* cubic dimagnesium carbide (Mg2C) (Fm-3m), ε_biax = +2.25% in the (110) plane: PET-OMat-S (machine-learned potential) ΔE vs. the undeformed cell 7.001 meV per atom, ⟨σ_∥⟩ (tension positive) 3.761 GPa
* orthorhombic ordered Si0.5Sn0.5 (Imm2): LC-ωPBE computed direct band gap 4.767 eV
* RbKLi2Se2 (P4mm): PET-OMat-S+D3(BJ) (machine-learned potential) (remark: without LO-TO splitting) highest-frequency Γ mode without LO–TO splitting 367 cm⁻¹
* orthorhombic ordered LuIn0.5Ga0.5N2 (Amm2): DFT-HSE06 computed band gap 1.85 eV
* tetragonal Pd-Au-Ag-In compound PdAuAgIn (I-4m2), ε_biax = -3.6% in the (100) plane: DFT-r2SCAN mean atomic volume 17.0 A^3/atom
* trigonal Br6GeSbTl (P312): PET-OMat-S (machine-learned potential) formation energy per atom -0.82 eV per atom
* hexagonal Sr-Cu-Ag compound SrCu3Ag2 (P6/mmm): OFR2 computed band gap 0.00 eV
* tetragonal Lu-Pd-Ag compound LuPd2Ag (P4/mmm): HISS lowest ω_opt(Γ) (< 0 if imaginary) 98.56 cm⁻¹